| formula | case | method | remark | binding energy (positive if bound) relative to interstitial H 7.3 Å into the bixbyite In2O3 (Fermi level at the VBM of bixbyite In2O3) [eV] | binding energy (positive if bound) relative to interstitial H 7.3 Å into the bixbyite In2O3 (Fermi level at mid-gap of bixbyite In2O3) [eV] | binding energy (positive if bound) relative to interstitial H 7.3 Å into the bixbyite In2O3 (Fermi level at the CBM of bixbyite In2O3) [eV] |
|---|---|---|---|---|---|---|
| H-decorated W_In defect in the near-interface region of a-Al₂O₃ on bixbyite In₂O₃(001) | site in bixbyite In₂O₃, depth 3.7 Å, origin at interface 1 | DFT (r2SCAN) | one site in one model; the passivant doesn't stay bonded at the defect; not checked against measurements | -0.79 | -0.79 | -0.61 |